Calculated properties

[transition-state theory on rev-vdW-DF2//r2SCAN+rVV10] clean W(110) surface, reaction [C2H3O2]* + Hf(MeCp)2Me2 → Me* + [C2H3O2]Hf(MeCp)2Me* (Hf(MeCp)2Me2 = dimethylbis(methylcyclopentadienyl)hafnium) at a full inhibitor layer of acetic acid (bound by AcOH → C2H3O2* + ½ H2; 7.4 per nm²), A = 1.48 nm², P = 10 Pa (remark: not checked against measurements; from a constrained structure, not a true saddle; its electronic state is in doubt; with estimated vibrations): log k (base 10, k in s⁻¹) for the surface reaction from the adsorbed state at 250 °C = -54.9
[r2SCAN+rVV10] β-Si3N4(0001) with 6.0 OH and 6.0 NH per nm², carrying the product of O-H* + Ru(EtCp)(dmpd) → O-Ru(EtCp)* + Hdmpd, reaction Ru(EtCp)* + H2 → RuH* + EtCpH, 1.50 nm² cell (remark: not checked against measurements; a lower path may exist; the reference surface relaxed to a lower form; the slab has a lower form): apparent barrier (transition state vs. separated reactants) = 0.90 eV
[transition-state theory on r2SCAN+rVV10] clean Cu(110) surface, reaction MoCl5 → MoCl5* (between the inhibitors) at a full inhibitor layer of aniline (bound by aniline → C6H6N* + ½ H2; 3.7 per nm²), A = 1.08 nm², P = 10 Pa (remark: not checked against measurements; each molecule is taken to wait as the bound ion; from a constrained structure, not a true saddle; the adsorbed precursor is ionized, so this holds only at about one per cell; the product can fall back, so it assumes a further step that takes 1 s; the top may be a constrained point on the way into the layer; with estimated vibrations): log10 of the net rate per site in s⁻¹ at 250 °C, ignoring competing reactions = 1.8, log10 of the net rate per site in s⁻¹ at 400 °C, ignoring competing reactions = -1.1, log10 of the net rate per site in s⁻¹ at 550 °C, ignoring competing reactions = -3.5
[rev-vdW-DF2//r2SCAN+rVV10] clean Co(0001) surface, reaction Ru(acac)2(CO)2 → Ru(acac)(CO)2* + acac* (Ru(acac)2(CO)2 = bis(acetylacetonato)dicarbonylruthenium), 1.47 nm² supercell (remark: not checked against measurements): energy of the adsorbed products relative to the separated reactants, with surface annealing = -2.49 eV
[r2SCAN+rVV10] a-MoO3 surface (4.1 OH nm⁻²) representing the native oxide of molybdenum, tricarbonyl(trimethylenemethane)ruthenium adsorbed on a full inhibitor layer of bis(dimethylamino)dimethylsilane (bound by SiMe2(NMe2)2 + H* → SiC4H12N* + C2H7N; 2.0 per nm²), less one molecule per cell,, 1.46 nm² supercell (remark: one patch of a glass that a learned potential made; the reference layer relaxed to a lower form): closest approach of the molecule's C to any surface O atom = 3.03 Å, Δz of the precursor's Ru from the undisturbed layer's top heavy atom, positive above it = -1.5 Å, adsorbate net charge from Bader analysis = 0.00 e
[rev-vdW-DF2//r2SCAN+rVV10] Si(100)-(2×1), with one H on each dimer atom, carrying the product of Mo(cht)(CO)3 → Mo(cht)(CO)2* + CO, H2 adsorbed, 1.18 nm² supercell (remark: not checked against measurements): ΔE_ads for the molecularly adsorbed state (negative = stable) = -0.06 eV
[HSE06-D3(BJ)//r2SCAN+rVV10] amorphous HfO2 with no terminating surface groups, reaction [C4H9S]* + Hf(NMe2)4 → NMe2* + [C4H9S]Hf(NMe2)3 (Hf(NMe2)4 = tetrakis(dimethylamido)hafnium) at a full inhibitor layer of butanethiol (bound by BuSH → C4H9S* + H*; 0.8 per nm²), 1.19 nm² supercell (remark: not checked against measurements; in the adsorbed product the ligand only bridges to the surface; one patch of a glass that a learned potential made): ΔE_rxn (separated reactants → adsorbed products) = -1.33 eV
[transition-state theory on optB88-vdW//r2SCAN+rVV10] bare TiN(100), reaction Y(MeCp)3 → C18H20Y* + H* (by C-H scission, on the surface's metal atoms; Y(MeCp)3 = tris(methylcyclopentadienyl)yttrium), 1.16 nm² cell, gas at 10 Pa (remark: r2SCAN+rVV10 missed its lab check on sticking probabilities): Ea(from adsorbed state, 250 °C) in the Arrhenius rate law = 0.94 eV, log k (base 10, k in s⁻¹) for the surface reaction from the adsorbed state at 250 °C = 4.0, log10 of the reverse rate constant in s⁻¹ at 250 °C = 2.5, lg of the reactive collision probability at the surface at 250 °C = -3.5
[transition-state theory on rev-vdW-DF2//r2SCAN+rVV10] clean Ru(0001) surface, reaction C4H7O2* + H2O → nPrCOOH + OH* at a full inhibitor layer of butanoic acid (bound by nPrCOOH → C4H7O2* + ½ H2; 6.3 per nm²), A = 1.57 nm², P = 10 Pa (remark: r2SCAN+rVV10 missed its lab check on layers' densities and losses): Arrhenius activation energy of the gaseous product's desorption step, 250 °C = 0.93 eV, log10 of the desorption rate constant of the gaseous product in s⁻¹ at 250 °C = 11.2
[transition-state theory on HSE06-D3(BJ)//r2SCAN+rVV10] amorphous Al2O3 with 7.2 OH/nm², reaction O-H* + MoO2(acac)2 → O-MoO2(acac)* + Hacac (MoO2(acac)2 = bis(acetylacetonato)dioxomolybdenum) at a full inhibitor layer of bis(dimethylamino)dimethylsilane (bound by SiMe2(NMe2)2 + H* → SiC4H12N* + C2H7N; 1.8 per nm²), A = 1.11 nm², P = 10 Pa (remark: not checked against measurements; a higher saddle may lie on the way; an unconfirmed saddle; crowded by its periodic images; one patch of a glass that a learned potential made; the slab has a lower form; with estimated vibrations): log10 of the net rate per site in s⁻¹ at 150 °C, ignoring competing reactions = -5.4, log10 of the net rate per site in s⁻¹ at 250 °C, ignoring competing reactions = -5.2, log10 of the net rate per site in s⁻¹ at 350 °C, ignoring competing reactions = -5.1
[optB88-vdW//r2SCAN+rVV10] clean Mo(110) surface, reaction [C12H28NSi]* + Mo(CO)6 → [C12H28NSi]Mo(CO)5* + CO at a full inhibitor layer of (dimethylamino)dimethyl(octyl)silane (bound by SiMe2(nOct)(NMe2) → SiC12H28N* + ½ H2; 2.6 per nm²), 1.54 nm² supercell (remark: not checked against measurements; from a constrained structure, not a true saddle; its electronic state is in doubt): apparent barrier (transition state vs. separated reactants) = 0.92 eV, activation barrier from the adsorbed state = 1.70 eV
[transition-state theory on rev-vdW-DF2//r2SCAN+rVV10] wurtzite CoO(0001) with 5.7 bridging OH per nm² (a model of cobalt's native oxide), MoCl5 adsorbed on a full inhibitor layer of 3-hexyne (bound by hexyne + H* → C6H11*; 2.8 per nm²), less one molecule per cell,, 1.40 nm² cell, gas at 10 Pa (remark: not checked against measurements; this method nearly closes the oxide's gap; with estimated vibrations): log10 of the equilibrium fractional coverage by the intact molecule at 400 °C, ignoring reactions = 0.0
[HSE06-D3(BJ)//r2SCAN+rVV10] amorphous SiO2 with 4.1 OH/nm², reaction O-[C3H9Si]* + Al(iBu)3 → O-Al(iBu)2* + [C3H9Si]iBu (Al(iBu)3 = triisobutylaluminium) at a full inhibitor layer of (dimethylamino)trimethylsilane (bound by SiMe3(NMe2) + H* → SiC3H9* + C2H7N; 2.8 per nm²), 1.45 nm² supercell (remark: not checked against measurements; from a constrained structure, not a true saddle; one patch of a glass that a learned potential made; the slab has a lower form): apparent barrier (transition state vs. separated reactants) = 1.68 eV, activation barrier from the adsorbed state = 2.50 eV
[transition-state theory on rev-vdW-DF2//r2SCAN+rVV10] clean distorted cubic-phase TaN(100), reaction MoO2Cl2 → MoO2Cl* + Cl* at a full inhibitor layer of bis(dimethylamino)dimethylsilane (bound by SiMe2(NMe2)2 → SiC4H12N* + C2H6N*; 1.3 per nm²), A = 1.54 nm², P = 10 Pa (remark: not checked against measurements; from a constrained structure, not a true saddle; its electronic state is in doubt; the ideal slab's distortion is peculiar to this cell; with estimated vibrations): log10 of the reverse rate constant in s⁻¹ at 400 °C = 8.2, lg of the reactive collision probability at the surface at 400 °C = 0.0
[transition-state theory on optB88-vdW//r2SCAN+rVV10] hydroxylated m-ZrO2(-111) with 4.5 × 10¹⁴ bridging OH/cm², reaction Ru(acac)2(CO)2 → Ru(acac)2(CO)* + CO (Ru(acac)2(CO)2 = bis(acetylacetonato)dicarbonylruthenium), A = 1.33 nm², P = 10 Pa (remark: r2SCAN+rVV10 missed its lab check on sticking probabilities; crowded by its periodic images; includes a rearrangement of the surface; the adsorbed molecule has a nearly broken bond; with estimated vibrations): log10 of the net rate per site in s⁻¹ at 150 °C, ignoring competing reactions = -17.5, log10 of the net rate per site in s⁻¹ at 250 °C, ignoring competing reactions = -11.5, log10 of the net rate per site in s⁻¹ at 350 °C, ignoring competing reactions = -8.5, log10 of the net rate per site in s⁻¹ at 450 °C, ignoring competing reactions = -7.8